Computed values

ZrCl<sub>4</sub> adsorbed on germanium (100)-(2×1) with one OH and one H on every dimer, the OH groups lined up on the same side of the row, non-dissociative adsorption, θ = 0.78 nm⁻² by rev-vdW-DF2//r2SCAN+rVV10 (remark: not checked against measurements; at best metastable, as a reacted form is lower in r2SCAN+rVV10) -> E<sub>ads</sub> (negative for stable adsorption) -1.40 eV
SiH<sub>2</sub>I on tetragonal WSi<sub>2</sub>(112) with Si termination by rev-vdW-DF2 (remark: some starts fell apart, so it may be short-lived) -> net QTAIM charge on the adsorbate -0.08 e, adsorbate-induced work function change, one adsorbate per 1.24 nm² 0.11 eV, maximum harmonic vibrational wavenumber of the adsorbate 2145 cm^-1